Computed values

DD-PBE0 predicts that interstitial O in amorphous Ga-Zn oxide (Ga:Zn = 1:1) (at a site where it rests at charge 0 as a peroxide ion, with O bonded to Zn at 1.99 Å, Ga at 2.01 Å, and O bonded to Ga at 1.89 Å, Fermi level at the conduction band minimum, against ½O2) (remark: a learned potential made the glass; not checked against measurements, and a related check on crystals missed; one site in one model; includes a lasting rearrangement of the glass) has an E_f (q = -2) of -2.67 eV.

RPBE//rev-vdW-DF2 predicts that CH on Ni/Si-terminated NiSi(111) with 7.8 preadsorbed Si atoms per nm² (1.16 nm² cell) (remark: the same calculation in rev-vdW-DF2 missed its lab check on clean surfaces; the surface itself rearranges) has an E_f (vs. CH4(g), H2(g)) of 1.11 eV and a ΔE_ads relative to the clean surface (positive = weaker adsorption) of -0.19 eV.